Task: estimate the ωB97M-V//ωB97X-D3(BJ) result for gaseous 1,3-C4F6 (name: hexafluoro-1,3-butadiene).
Answer: C 2p share of the orbital emptied by vertical ionization 64 %, F 2p share of the orbital emptied by vertical ionization 30 %, share of the orbital emptied by vertical ionization that lies outside the free atoms' occupied shells 7 % and root-mean-square radius of the orbital emptied by vertical ionization 1.9 Å

Q: What does ωB97M-V//ωB97X-D3(BJ) give for gaseous InMe(OH2) (name: aqua(methyl)indium)?
A: The C 2p share of the orbital emptied by vertical ionization is 34 %, the In 5s share of the orbital emptied by vertical ionization is 31 %, the In 5p share of the orbital emptied by vertical ionization is 24 %, the C 2s share of the orbital emptied by vertical ionization is 4 %, the share of the orbital emptied by vertical ionization that lies outside the free atoms' occupied shells is 5 % and the root-mean-square radius of the orbital emptied by vertical ionization is 2.0 Å.

Q: What does ωB97M-V//ωB97X-D3(BJ) give for gaseous Pd(allyl) (name: (allyl)palladium)?
A: The C 2p share of the orbital emptied by vertical ionization is 67 %, the Pd 4d share of the orbital emptied by vertical ionization is 29 % and the root-mean-square radius of the orbital emptied by vertical ionization is 1.9 Å.

Q: What does ωB97M-V//ωB97X-D3(BJ) give for gaseous i-C4H10 (name: isobutane)?
A: The C 2p share of the orbital emptied by vertical ionization is 62 %, the H 1s share of the orbital emptied by vertical ionization is 35 % and the root-mean-square radius of the orbital emptied by vertical ionization is 1.7 Å.

Q: What does ωB97M-V//ωB97X-D3(BJ) give for gaseous SnH3(iPr) (name: trihydrido(isopropyl)tin)?
A: The C 2p share of the orbital emptied by vertical ionization is 50 %, the H 1s share of the orbital emptied by vertical ionization is 24 %, the Sn 5p share of the orbital emptied by vertical ionization is 22 % and the root-mean-square radius of the orbital emptied by vertical ionization is 1.9 Å.

Task: estimate the ωB97M-V//ωB97X-D3(BJ) result for gaseous BMe3(NCMe) (name: (acetonitrile)trimethylboron).
Answer: C 2p share of the orbital emptied by vertical ionization 65 %, B 2p share of the orbital emptied by vertical ionization 16 %, H 1s share of the orbital emptied by vertical ionization 14 % and root-mean-square radius of the orbital emptied by vertical ionization 1.8 Å

Q: What does ωB97M-V//ωB97X-D3(BJ) give for gaseous Ta(iPr)Cl4 (name: tetrachloro(isopropyl)tantalum)?
A: The C 2p share of the orbital emptied by vertical ionization is 48 %, the Ta 5d share of the orbital emptied by vertical ionization is 18 %, the H 1s share of the orbital emptied by vertical ionization is 14 %, the Cl 3p share of the orbital emptied by vertical ionization is 13 % and the root-mean-square radius of the orbital emptied by vertical ionization is 2.0 Å.

Q: What does ωB97M-V//ωB97X-D3(BJ) give for gaseous GeCl4(py) (name: tetrachloro(pyridine)germanium)?
A: The C 2p share of the orbital emptied by vertical ionization is 90 %, the Cl 3p share of the orbital emptied by vertical ionization is 7 % and the root-mean-square radius of the orbital emptied by vertical ionization is 2.0 Å.